tetragonal Ir1 Pd1 in I41/amd by HISS (remark: without LO-TO splitting) -> top zone-centre optical mode 253 1/cm
tetragonal Ir1 Mn1 in P4/mmm, strained +3.6% in shear between [110] and [001] by MACE-MPA-0 (machine-learned potential) -> strain-induced change in total energy 8.957 meV per atom, shear stress τ 5.821 GPa
orthorhombic Ag1 Co1 Cu1 Ni1 in Pmm2 by MACE-MPA-0 (machine-learned potential) -> volume 13.1 Å³ per atom
tetragonal Al1 Ba1 F1 O4 Sr2 in I4/mcm, (110) plane strained biaxially by -2.4% by r2SCAN+D3(BJ)-ATM -> directionally averaged hole effective mass (harmonic mean) 1.785 m₀, strain-induced change in total energy 11.86 meV per atom, mean biaxial stress (tension positive) -5.589 GPa